Computed values

* B-Nb2O5 [C2/c], interstitial Na: the study of a defect (r²SCAN, against HSE06's band edges, with one trapped carrier's self-interaction removed) midgap interstitial formation energy E_form relative to the elemental phase -2.29 eV
* Cu₄Sn₇S₁₆ [R3m], Co in an interstitial position (Coᵢ): the study of a defect (r²SCAN, against HSE06's band edges) midgap interstitial formation energy E_form relative to the elemental phase -0.08 eV
* Ca₂Bi₁₀O₁₇ [P1], Si in an interstitial position (Siᵢ): the study of a defect (r²SCAN+rVV10, against HSE06's band edges) midgap interstitial formation energy E_form relative to the elemental phase -4.01 eV
* Y₃BiO₆ [R3̄], Cd in an interstitial position (Cdᵢ): the study of a defect (r²SCAN, against HSE06's band edges) midgap interstitial formation energy E_form relative to the elemental phase 2.80 eV